Simulation summary

## Si₃H, 2D slab, biaxially strained in plane by +2%
HSE06 results
calculated smallest direct gap: 1.870 eV

## Li₅Cl₄Br (I4/mmm, #139)
PET-OMat-S (machine-learned potential) results
elastic constant C44: 23.78 GPa

## fcc copper
PBEsol results
density of states within about 0.2 eV of the Fermi level: 0.296 states/eV per atom
mean Fermi velocity: 10.98 10⁵ m/s
shear modulus (Hill average): 58.59 GPa
Young's modulus (Hill average): 157.1 GPa
elastic constant C11: 204.3 GPa
elastic constant C44: 91.67 GPa
experiment: shear modulus = 48.3 GPa (293 K, isotropic aggregate), Young's modulus = 117 GPa (bulk material), C11 = 170 GPa (fcc, single crystal, listed beside 0 K calculations), C44 = 75.7 GPa (single crystal, 298 K)

## KMnMo₂O₈ (C2/m, #12)
PBE+U results
volume: 18 Å³ per atom

## tungsten triselenide (WSe₃) (Pm3̄m, #221)
r2SCAN results
density of states within about 0.2 eV of the Fermi level: 0.665 states/eV per atom
mean Fermi velocity: 5.921 10⁵ m/s
shear modulus (Hill average): 33.76 GPa
Young's modulus (Hill average): 89.12 GPa
elastic constant C11: 177.0 GPa
elastic constant C12: 35.27 GPa

## NaNbOH3 (P-1), at 9 GPa
PBE results
density: 3.929 g/cm³
mean distance to the nearest neighbour: 1.917 Å
shortest distance from Na to its first shell of neighbours: 2.043 Å
longest distance from Na to its first shell of neighbours: 2.339 Å
change in volume: -20.36 %

## TiV₄Si₃ (I4/mcm, #140), (001) biaxial strain, ε = -3%
SevenNet-0 (machine-learned potential) results
energy relative to the unstrained cell: 31.83 meV/atom
mean in-plane stress, positive in tension: -13.85 GPa

## In₄N₃Cl₃ (Cm, #8), (001) biaxial strain, ε = +0.5%
PBEsol results
lattice constant a: 14.46 Å
lattice constant b: 3.801 Å
lattice constant c: 7.768 Å
density: 4.882 g/cm³
mean distance to the nearest neighbour: 2.218 Å
shortest distance from Cl to its first shell of neighbours: 2.428 Å

## AgGaOS (P3m1, #156)
PW91 results
density of states within about 0.2 eV of the Fermi level: 0.390 states/eV per atom

## Li₃ScAs₂Mo₂O₁₄ (P1̄, #2)
MACE-MPA-0 (machine-learned potential) results
volume: 13 Å³ per atom

## Cu3Au-type HfRh₃
PBE results
density of states within about 0.2 eV of the Fermi level: 0.857 states/eV per atom
mean Fermi velocity: 4.400 10⁵ m/s

## ZrGe₂SiO₈ (C2, #5), (001) biaxial strain, ε = +1.5%
rigid-ion Morse (force field) results
energy relative to the unstrained cell: 0.577 meV/atom
mean in-plane stress, positive in tension: 0.350 GPa

## TaNb₂AsO₁₀ (P4mm, #99)
PBEsol results
calculated band gap: 0.9 eV

## AgPdAl₂ (Fm3̄m, #225), in the unit cell of LiPdAl₂
PBE results
remark: without LO-TO splitting
highest zone-center phonon: 287 cm⁻¹

## Ta5Al2C3 (R-3m), +2% biaxial strain in the (0001) plane
PBE results
volume: 14 Å³ per atom

## dysprosium orthogallate (DyGaO₃) (R3c, #161)
PBE results
volume: 12 Å³ per atom

## A15 Mo₃Os (Pm3̄n, #223), (001)-plane biaxial strain: +2.4%, cell clamped out of plane
PBEsol results
lowest optical phonon at the zone centre (negative if imaginary): 81.59 cm⁻¹

## Ge5Si9 (R3m)
GFN1-xTB (tight binding) results
hole mass (harmonic mean over directions): 0.218 m_e

## Pb₄SeTe₃ (R3̄m, #166), uniaxial [112̄0] strain of +3%
HSE06 results
calculated smallest direct gap: 1.126 eV

## PbSc2B2O7 (R32), -1% uniaxial strain along [0001]
r2SCAN results
energy relative to the unstrained cell: 0.387 meV/atom
uniaxial stress, positive in tension: -0.652 GPa

## W3MoS8 (Imm2)
GFN1-xTB (tight binding) results
volume: 17 Å³ per atom

## YVSe₂Te₂ (P6̄m2, #187)
LDA results
magnetic moment: 0.0 μB per atom

## ZnSiS3, sheet, on the lattice of CdSiS3
rev-vdW-DF2 results
density of states at the Fermi level: 0.229 states/eV per atom

## PbSnZnSe3 (P3m1)
rev-vdW-DF2 results
volume: 25 Å³ per atom

## Sr₃ScCrO₆ (R3̄c, #167)
PBE+U results
volume: 14 Å³ per atom

## HgS (P63mc), +1.5% biaxial strain in the (0001) plane
PBEsol results
strain normal to the (0001) plane: -1.370 %

## Zn₃CdTe₄ (P4̄3m, #215)
AM05 results
calculated smallest direct gap: 1.041 eV

## BiSbSeTe2, sheet, +3.2% uniaxial strain in its plane, at right angles to a shortest lattice vector, other dimensions held
MACE-MPA-0 (machine-learned potential) results
energy relative to the unstrained cell: 5.157 meV/atom
uniaxial stress, positive in tension: 1.582 N/m

## Fe6PtNi (P4/mmm), +0.75% uniaxial strain along [110]
PET-OMat-S (machine-learned potential) results
remark: doubtful: it relaxed to a cell whose proportions differ from the given one's by over 8%
energy relative to the unstrained cell: 0.178 meV/atom
uniaxial stress, positive in tension: 0.520 GPa

## CaZnO₂ (P3m1, #156)
PBEsol results
formation energy: -2.1 eV per atom

## Mo₄HgPb (C2/m, #12), under 6 GPa
PBEsol results
calculated band gap: 0.0 eV

## Ba2HgZnO4 (P4/mmm), +1% biaxial strain in the (001) plane
PBE+D3 results
volume: 19 Å³ per atom